Simulation summary

Formula, Symmetry, Case, Functional, Remark, Result, lab value
ordered Ba0.75Sr0.25O, #221, -, DFT-PBE, doubtful, ΔE_f -2.5 eV atom⁻¹, -
YGaSn, #189, -, SevenNet-l3i5 (machine-learned potential), -, ΔE_f -0.6 eV atom⁻¹, -
Ba3HfTi2O9, Amm2, +2.4% uniaxial strain along [001], SevenNet-l3i5+D3(BJ) (machine-learned potential), -, E_strain 4.165 meV/atom; uniaxial stress (tension positive) 3.953 GPa, -
platinum (Pt), #225, -, DFT-PBE, -, K_0 253 GPa, "bulk modulus 278.3 GPa (298 K, isothermal)"